Computed values

formula	symmetry	case	method	remark	result
tetragonal LaFeGa5	P4/mmm	-	WC	not the ground state; doubtful	density of states within about 0.2 eV of the Fermi level 0.497 states/eV per atom
MnNbVO6	P1	on the lattice of CuNbVO6	vdW-DF-C09	-	net magnetic moment 0.56 μB/atom
trigonal HgCd3S2Te2	P3m1	-	MACE-MPA-0 (machine-learned potential)	-	volume 31.6 Å³/atom
monoclinic Re2S3Te	Pm	-	r²SCAN+D3(BJ)	-	formation energy -0.37 eV/atom
Sc2TiGa	P4/mmm	on the lattice of Sc2HfGa	PBEsol	-	density of states within about 0.2 eV of the Fermi level 1.030 states/eV per atom; mean Fermi velocity 2.662 10⁵ m/s; Drude plasma energy (mean over directions) 3.493 eV; Drude plasma energy (in the basal plane) 3.847 eV; Drude plasma energy (along c) 2.645 eV; resistivity times mean free path, ρλ (mean over directions) 12.54 10⁻¹⁶ Ω m²
tetragonal Ba3Ga2O6	I4/mmm	fixed Ba3In2O6 cell	r2SCAN	-	mean distance to the nearest neighbour 2.213 Å; mean distance from the Ga site to its 5 nearest neighbours 2.079 Å
tetragonal HfSnO4	I41/a	-	r2SCAN	-	mean electronic relative permittivity 4.618; long-wavelength refractive index (mean over directions) 2.149; birefringence (extraordinary less ordinary index) -0.085
tetragonal CdSb2	I4122	(110) plane strained biaxially by +1.5%	LDA	-	volume 30.6 Å³/atom
tetragonal Ni5SiP	P4/mmm	-	MACE-MPA-0 (machine-learned potential)	-	lowest optical phonon at the zone centre (negative if imaginary) 127.3 cm⁻¹
hexagonal HfSe	P-6m2	fixed TiSe cell	BEEF-vdW	-	lowest optical phonon at the zone centre (negative if imaginary) 256.7 cm⁻¹
NbOsBi	F-43m	-	HSE06	-	elastic constant C44 59.17 GPa; Poisson's ratio (Hill average) 0.344; longitudinal speed of sound in a polycrystal 4.572 km/s; transverse speed of sound in a polycrystal 2.228 km/s; elastic Debye temperature 271.8 K
rhombohedral SnGe4	R3m	P = 6 GPa	HSE06	-	volume 23.4 Å³/atom